Computed values

At the DFT (PBEsol) level, Ti2TaPd (space group P4/mmm) (remark: without LO-TO splitting) shows a highest zone-center phonon of 270 cm-1.